Formula & Case & Theory & Remark & Binding energy, positive = bound, referenced to 2 separate H interstitial atoms 5.0 Å into the amorphous SiO2, at EF = E_mid(a-InGaZnO4) [eV] \\
\hline
an O vacancy with added 2 H near the interface of amorphous SiO2 on amorphous InGaZnO4 (model 2) & 0.5 Å into the amorphous InGaZnO4 from interface 1 & HSE06 & one site in one model; includes a wider rearrangement of the stack; a lower structure may be missing; the passivant doesn't stay bonded at the defect; binding against interstitial H probably comes from the glass's unlike sites, not an attraction; a nearby site is lower; a lower state of another sort isn't counted; an unsure charge correction; not checked against measurements & 1.16 \\